First-principles data

V12AlGaN2 in R-3 by DFT (PBEsol) -> volume 12.4 Å³/atom
TaW5 in C2/m, (100) face, 9.5-Å-thick slab by HSE12s -> work function 4.05 eV